Calculated properties

Br2 I2 Li2 Zn1 (P1) | SG4 | directional harmonic mean hole mass ⟨1/mh*⟩⁻¹: 1.075 m0